Calculated properties

r2SCAN with half a core hole predicts that an O atom (neighbours Zn at 1.98 Å (which has 5 O), In at 2.02 Å (5 O), In at 2.15 Å (6 O); 3.02 Å from the defect) at an O vacancy (charge 0; the missing O was bonded to 2 In and 1 Ga; nearest metals Ga at 1.6 Å, In at 1.9 Å, In at 2.6 Å, Zn at 2.7 Å and Zn at 2.9 Å) in amorphous indium gallium zinc oxide with an atomic ratio of In:Ga:Zn = 2:1:1 (1 eV broadening, energies calibrated against the measured ZnO peak) (remark: not checked against measurements; a learned potential made the glass) has a peak cross-section of the O K-edge absorption (1st of 3 peaks) of 0.98 Mb, a peak cross-section of the O K-edge absorption (2nd of 3 peaks) of 0.68 Mb and a peak cross-section of the O K-edge absorption (3rd of 3 peaks) of 0.80 Mb. r2SCAN with a full core hole predicts that an O atom (neighbours Ga at 1.84 Å (which has 4 O), Ga at 1.88 Å (5 O), In at 2.38 Å (5 O)) in amorphous In-Ga-Zn oxide (In:Ga:Zn = 2:1:2) (defect-free, quenched sample 4, 1 eV broadening, energy scale calibrated to ZnO's measured peak) (remark: not checked against measurements; a learned potential made the glass) has a peak cross-section of the O K-edge absorption (1st of 3 peaks) of 1.06 Mb, a peak cross-section of the O K-edge absorption (2nd of 3 peaks) of 1.09 Mb and a peak cross-section of the O K-edge absorption (3rd of 3 peaks) of 0.35 Mb. LAK with a full core hole on r2SCAN geometries predicts that an O atom (neighbours Ga at 1.81 Å (which has 4 O), Zn at 1.95 Å (4 O), In at 2.28 Å (4 O); 3.19 Å from the defect) at an O vacancy (charge 0; the missing O was bonded to 1 In and 2 Ga; nearest metals Ga at 1.4 Å, In at 1.7 Å, Ga at 2.9 Å, Zn at 3.3 Å and Ga at 3.4 Å) in amorphous indium gallium zinc oxide with an atomic ratio of In:Ga:Zn = 1:2:1 (1 eV broadening, energies calibrated against the measured ZnO peak) (remark: not checked against measurements; a learned potential made the glass) has a peak cross-section of the O K-edge absorption (1st of 2 peaks) of 1.08 Mb and a peak cross-section of the O K-edge absorption (2nd of 2 peaks) of 0.41 Mb. LAK with a full core hole on r2SCAN geometries predicts that an O atom (neighbours Ga at 1.90 Å (which has 6 O), In at 2.03 Å (4 O), In at 2.09 Å (6 O)) in amorphous InGaZnO4 (defect-free, quenched sample 4, 1 eV broadening, energy scale calibrated to ZnO's measured peak) (remark: not checked against measurements; a learned potential made the glass) has a peak cross-section of the O K-edge absorption (1st of 3 peaks) of 0.64 Mb, a peak cross-section of the O K-edge absorption (2nd of 3 peaks) of 0.92 Mb and a peak cross-section of the O K-edge absorption (3rd of 3 peaks) of 0.76 Mb. r2SCAN with half a core hole predicts that an O atom (neighbours In at 2.11 Å (which has 5 O), In at 2.15 Å (6 O), In at 2.31 Å (6 O)) in amorphous indium gallium zinc oxide with an atomic ratio of In:Ga:Zn = 5:1:3 (pristine structure from quench run 1, 1 eV line broadening, absolute energy scale set by the measured peak of ZnO) (remark: not checked against measurements; a learned potential made the glass) has a peak cross-section of the O K-edge absorption (1st of 2 peaks) of 1.09 Mb and a peak cross-section of the O K-edge absorption (2nd of 2 peaks) of 1.01 Mb. r2SCAN with half a core hole predicts that an O atom (neighbours Zn at 1.92 Å (which has 4 O), In at 2.15 Å (5 O), In at 2.39 Å (6 O), In at 2.41 Å (6 O)) in amorphous In-Zn oxide (In:Zn = 1:1) (defect-free, quenched sample 4, 1 eV broadening, energy scale calibrated to ZnO's measured peak) (remark: not checked against measurements; a learned potential made the glass) has a peak cross-section of the O K-edge absorption (1st of 3 peaks) of 1.12 Mb, a peak cross-section of the O K-edge absorption (2nd of 3 peaks) of 0.84 Mb and a peak cross-section of the O K-edge absorption (3rd of 3 peaks) of 0.87 Mb. r2SCAN with a full core hole gives an O atom (neighbours Ga at 1.89 Å (which has 4 O), Ga at 1.90 Å (4 O), Ga at 1.91 Å (4 O)) in amorphous indium gallium zinc oxide with an atomic ratio of In:Ga:Zn = 1:3:6 (pristine structure from quench run 4, 1 eV line broadening, absolute energy scale set by the measured peak of ZnO) (remark: not checked against measurements; a learned potential made the glass) a peak cross-section of the O K-edge absorption (the only peak) of 1.21 Mb. r2SCAN with a full core hole predicts that an O atom (neighbours Ga at 1.88 Å (which has 4 O), Ga at 2.02 Å (5 O), In at 2.17 Å (6 O)) in amorphous indium gallium zinc oxide with an atomic ratio of In:Ga:Zn = 1:3:2 (pristine structure from quench run 3, 1 eV line broadening, absolute energy scale set by the measured peak of ZnO) (remark: not checked against measurements; a learned potential made the glass) has a peak cross-section of the O K-edge absorption (1st of 2 peaks) of 1.22 Mb and a peak cross-section of the O K-edge absorption (2nd of 2 peaks) of 0.78 Mb. r2SCAN with half a core hole gives an O atom (neighbours Ga at 1.82 Å (which has 4 O), In at 2.13 Å (6 O), In at 2.28 Å (6 O)) in a-In-Ga-O (cation ratio In:Ga = 3:1) (pristine structure from quench run 3, 1 eV line broadening, absolute energy scale set by the measured peak of ZnO) (remark: not checked against measurements; a learned potential made the glass) a peak cross-section of the O K-edge absorption (1st of 2 peaks) of 0.99 Mb and a peak cross-section of the O K-edge absorption (2nd of 2 peaks) of 1.02 Mb. LAK with a full core hole on r2SCAN geometries gives an O atom (neighbours Ga at 1.82 Å (which has 4 O), Ga at 1.88 Å (5 O), Ga at 1.97 Å (6 O)) in glassy Ga2O3 (pristine structure from quench run 2, 1 eV line broadening, absolute energy scale set by the measured peak of ZnO) (remark: not checked against measurements; a learned potential made the glass) a peak cross-section of the O K-edge absorption (1st of 2 peaks) of 1.38 Mb and a peak cross-section of the O K-edge absorption (2nd of 2 peaks) of 0.83 Mb. r2SCAN with a full core hole gives an O atom (of a hydroxyl; neighbours In at 2.13 Å (which has 5 O), In at 2.16 Å (6 O); H at 0.973 Å; 0.97 Å from the defect) at interstitial H (charge +1; as a hydroxyl; nearest metals In at 2.6 Å, In at 2.7 Å, Ga at 2.9 Å, In at 3.0 Å and Ga at 3.1 Å) in amorphous indium gallium zinc oxide with an atomic ratio of In:Ga:Zn = 3:1:2 (1 eV broadening, energies calibrated against the measured ZnO peak) (remark: not checked against measurements; a learned potential made the glass) a peak cross-section of the O K-edge absorption (1st of 2 peaks) of 1.50 Mb and a peak cross-section of the O K-edge absorption (2nd of 2 peaks) of 0.35 Mb. r2SCAN with a full core hole gives an O atom (neighbours Ga at 1.90 Å (which has 4 O), In at 2.09 Å (5 O), In at 2.29 Å (6 O), In at 2.29 Å (4 O); 2.69 Å from the defect) at an O vacancy (charge 0; the missing O was bonded to 3 In; nearest metals In at 2.0 Å, In at 2.1 Å, In at 2.3 Å, In at 2.9 Å and Zn at 3.2 Å) in amorphous indium gallium zinc oxide with an atomic ratio of In:Ga:Zn = 10:1:1 (1 eV broadening, energies calibrated against the measured ZnO peak) (remark: not checked against measurements; a learned potential made the glass; it may ionize in a larger cell) a peak cross-section of the O K-edge absorption (1st of 3 peaks) of 0.68 Mb, a peak cross-section of the O K-edge absorption (2nd of 3 peaks) of 0.88 Mb and a peak cross-section of the O K-edge absorption (3rd of 3 peaks) of 0.80 Mb. r2SCAN with half a core hole predicts that an O atom (neighbours In at 2.07 Å (which has 6 O), In at 2.10 Å (6 O), In at 2.17 Å (6 O)) in glassy In2O3 (pristine structure from quench run 4, 1 eV line broadening, absolute energy scale set by the measured peak of ZnO) (remark: not checked against measurements; a learned potential made the glass) has a peak cross-section of the O K-edge absorption (1st of 3 peaks) of 0.84 Mb, a peak cross-section of the O K-edge absorption (2nd of 3 peaks) of 1.04 Mb and a peak cross-section of the O K-edge absorption (3rd of 3 peaks) of 0.36 Mb. LAK with a full core hole on r2SCAN geometries gives an O atom (neighbours In at 2.07 Å (which has 5 O), In at 2.13 Å (5 O), In at 2.16 Å (6 O)) in amorphous indium gallium zinc oxide with an atomic ratio of In:Ga:Zn = 4:2:3 (no defects, quench no. 3, restructured to lower energy, spectral broadening 1 eV, energy calibration based on the experimental peak position of ZnO) (remark: not checked against measurements; a learned potential made the glass) a peak cross-section of the O K-edge absorption (1st of 3 peaks) of 1.18 Mb, a peak cross-section of the O K-edge absorption (2nd of 3 peaks) of 0.55 Mb and a peak cross-section of the O K-edge absorption (3rd of 3 peaks) of 0.41 Mb. r2SCAN with a full core hole gives an O atom (neighbours Ga at 1.98 Å (which has 5 O), Zn at 1.99 Å (4 O), In at 2.08 Å (5 O), In at 2.20 Å (6 O)) in amorphous indium gallium zinc oxide with an atomic ratio of In:Ga:Zn = 3:1:1 (pristine structure from quench run 1, 1 eV line broadening, absolute energy scale set by the measured peak of ZnO) (remark: not checked against measurements; a learned potential made the glass) a peak cross-section of the O K-edge absorption (1st of 3 peaks) of 0.91 Mb, a peak cross-section of the O K-edge absorption (2nd of 3 peaks) of 0.85 Mb and a peak cross-section of the O K-edge absorption (3rd of 3 peaks) of 0.42 Mb. r2SCAN with half a core hole predicts that an O atom (neighbours Ga at 1.80 Å (which has 4 O), Ga at 1.84 Å (4 O), Zn at 2.07 Å (4 O)) in amorphous indium gallium zinc oxide with an atomic ratio of In:Ga:Zn = 1:1:2 (pristine structure from quench run 2, 1 eV line broadening, absolute energy scale set by the measured peak of ZnO) (remark: not checked against measurements; a learned potential made the glass) has a peak cross-section of the O K-edge absorption (1st of 2 peaks) of 1.43 Mb and a peak cross-section of the O K-edge absorption (2nd of 2 peaks) of 1.01 Mb. LAK with a full core hole on r2SCAN geometries predicts that an O atom (neighbours Zn at 1.97 Å (which has 4 O), Zn at 1.97 Å (4 O), In at 2.09 Å (5 O), In at 2.15 Å (5 O)) in amorphous indium gallium zinc oxide with an atomic ratio of In:Ga:Zn = 5:1:6 (pristine structure from quench run 2, 1 eV line broadening, absolute energy scale set by the measured peak of ZnO) (remark: not checked against measurements; a learned potential made the glass) has a peak cross-section of the O K-edge absorption (1st of 4 peaks) of 0.81 Mb, a peak cross-section of the O K-edge absorption (2nd of 4 peaks) of 1.03 Mb, a peak cross-section of the O K-edge absorption (3rd of 4 peaks) of 0.96 Mb and a peak cross-section of the O K-edge absorption (4th of 4 peaks) of 0.42 Mb.